Calculated properties

SnHgS2 (R3m) by DFT (PBEsol) (remark: doubtful) -> mean electronic dielectric constant ε_∞ 12.20, n_∞ (orientational average) 3.493
CNbRuV (P-6m2) by HSEsol -> calculated bandgap 0.00 eV
CuKS (Cmcm) by r2SCAN+D3(BJ)-ATM -> volume per atom 29.5 A^3/atom
Ba2HfS2Te2 (I4/mmm) by MGGAC -> calculated minimum direct band gap 0.768 eV
MgSSe4Zn4 (I-4m2) by r2SCAN+D4 -> volume per atom 22.5 A^3/atom
As2BrCClSr2 (Cm) by r2SCAN meta-GGA (remark: without LO-TO splitting) -> highest phonon wavenumber at q = 0 (without LO–TO splitting) 1119 cm-1
CsS2V (C2/c), -2% strain applied along the [010] axis by DFT (PBEsol) -> lattice parameter a 7.379 Å, length of lattice vector b 12.02 Å, lattice parameter c 5.540 Å, density ρ 3.602 g/cm3, avg. NN distance r_NN 2.549 Å, minimum first-shell coordination distance d_min of S 2.220 Å
AgNi2Ta (P4/mmm), constrained to the VNi2Ag lattice by r2SCAN meta-GGA (remark: doubtful) -> Fermi velocity averaged over the Fermi surface 4.328 10⁵ m/s
Sr2MgI6 (C2/m) by r2SCAN meta-GGA -> calculated bandgap 3.85 eV
BaF6Ni (R-3m) by r2SCAN meta-GGA -> volume per atom 13.5 A^3/atom
CuGaRh2 (Fm-3m) by HSE06 hybrid DFT -> DOS near E_F (about ±0.2 eV) 0.499 states/eV per atom, Fermi velocity averaged over the Fermi surface 6.792 10⁵ m/s
TiVCo2Sb2 (P-4m2) by optB86b-vdW+SOC -> magnetic moment 0.17 μ_B/atom
cubic N4Si3, +0.8% strain applied along the [001] axis by HSE06 hybrid DFT -> calculated minimum direct band gap 4.713 eV; vs measured: unstrained N4Si3 (c (cubic), Fd-3m): band gap 4.8 eV
In3GaAs4 (P-4m2) by PET-OMAD-S (machine-learned potential) -> enthalpy of formation -0.21 eV atom⁻¹
ScTiFe4 (F-43m) by AM05 (remark: doubtful) -> magnetic moment 1.04 μ_B/atom
MoNbSe3Te (P3m1), (0001) biaxial strain, ε = -2% by DFT-LDA -> DOS near E_F (about ±0.2 eV) 0.528 states/eV per atom
Hg5S7Zn2 (I-4m2) by r2SCAN meta-GGA -> calculated bandgap 0.35 eV
Co3VZn2 (P4/mmm) by HSE06 hybrid DFT -> calculated bandgap 0.00 eV
S2Sb3ScSe2Te2 (Cm) by PET-OMat-S+D3(BJ) (machine-learned potential) -> volume per atom 26.3 A^3/atom
As4Rh4STe3 (Cm) by DFT (PBEsol) -> θ_D from the mean sound velocity 359.6 K
AlPdTe4 (C2/m), (001) biaxial strain, ε = -1.6% by r2SCAN meta-GGA (remark: without LO-TO splitting) -> highest phonon wavenumber at q = 0 (without LO–TO splitting) 282 cm-1
Br4CuIn (I-4) by DFT (PBEsol) -> G_VRH 5.32 GPa, Hill-averaged Young's modulus 12.89 GPa, C11 10.52 GPa, C12 2.79 GPa, C13 7.49 GPa
rutile GeO2 (P4_2/mnm) by HSE06 hybrid DFT -> calculated bandgap 3.74 eV; vs measured: band gap 4.68 eV (rutile)
AsCaCu2Si (I4mm) by TM -> enthalpy of formation -0.50 eV atom⁻¹
VCr7 (I4/mmm) by r2SCAN meta-GGA -> volume per atom 11.5 A^3/atom
AlGa2N4Sc (P2/m) by AM05 (remark: doubtful: it includes the strain energy of another functional's geometry) -> enthalpy of formation -0.97 eV atom⁻¹
N2ScZr2 (Immm) by r2SCAN meta-GGA -> DOS near E_F (about ±0.2 eV) 0.532 states/eV per atom, free-carrier plasma energy averaged over all directions 4.301 eV, mean ρ_0 × λ over crystal directions 12.43 10⁻¹⁶ Ω m²
GaAl2N3 (Immm), +1.5% biaxial strain in the (010) plane by MACE-MPA-0 (machine-learned potential) -> elastic strain energy 3.836 meV per atom, mean biaxial stress (tension positive) 4.477 GPa
Zr2MoAu (Fm-3m) by HSE06 hybrid DFT -> volume per atom 18.9 A^3/atom
N3YZr2 (I4/mmm), (001) biaxial strain, ε = +0.5% by r2SCAN+SOC -> calculated bandgap 0.00 eV
HfN4ScTi2 (P2/m) by r2SCAN meta-GGA -> e-ph coupling constant 0.604, electronic mean free path ℓ at room temperature 4.390 nm
BiI6KSr (P312) by WC -> enthalpy of formation -1.37 eV atom⁻¹